Simulation summary

| formula | symmetry | method | remark | result |
|---|---|---|---|---|
| ordered AlP0.2Sb0.8 | R3m | DFT-PBEsol | - | formation energy -0.1 eV per atom |
| InFBrI | R3m | BEEF-vdW | doubtful | reciprocal of the direction-averaged inverse hole effective mass 0.720 m₀ |